| Formula | Symmetry | Case | Theory | Remark | Result |
|---|---|---|---|---|---|
| trigonal Ta2N | P-31m | solute Li atoms, chemical-potential range limited by precipitation of the pure elements or by vacancies forming spontaneously, without other compounds as competing phases | PBEsol on r2SCAN geometries | the same calculation in r2SCAN missed its lab check | activation energy for Ta-vacancy-mediated diffusion at equilibrium under Ta-rich conditions, referenced to the most stable site 6.07 eV; activation energy for Ta-vacancy-mediated diffusion at equilibrium under N-rich conditions, referenced to the most stable site 4.48 eV |
| hexagonal TaN | P-6m2 | solute Ti atoms, chemical-potential range limited by precipitation of the pure elements or by vacancies forming spontaneously, without other compounds as competing phases | PBEsol on r2SCAN geometries | the same calculation in r2SCAN missed its lab check; this route is in doubt | activation energy for Ta-vacancy-mediated diffusion at equilibrium under Ta-rich conditions, referenced to the most stable site 7.24 eV; activation energy for Ta-vacancy-mediated diffusion at equilibrium under N-rich conditions, referenced to the most stable site 4.57 eV |
| cubic TaC | Fm-3m | solute Ru atoms, chemical-potential range limited by precipitation of the pure elements or by vacancies forming spontaneously, without other compounds as competing phases | optB86b-vdW on r2SCAN geometries | the same calculation in r2SCAN missed its lab check | activation energy for Ta-vacancy-mediated diffusion at equilibrium under Ta-rich conditions, referenced to the most stable site 7.65 eV; activation energy for C-vacancy-mediated diffusion at equilibrium under Ta-rich conditions, referenced to the most stable site 5.07 eV; activation energy for Ta-vacancy-mediated diffusion at equilibrium under C-rich conditions, referenced to the most stable site 7.05 eV; activation energy for C-vacancy-mediated diffusion at equilibrium under C-rich conditions, referenced to the most stable site 6.86 eV |
| TaSi2 | P6222 | dissolved Pt, rich limits set by the pure elements or spontaneous vacancies, ignoring other compounds | optB86b-vdW on r2SCAN geometries | the same calculation in r2SCAN missed its lab check; this route is in doubt | activation energy for Ta-vacancy-mediated diffusion at equilibrium under Ta-rich conditions, referenced to the most stable site 10.37 eV; activation energy for Ta-vacancy-mediated diffusion at equilibrium under Si-rich conditions, referenced to the most stable site 6.97 eV |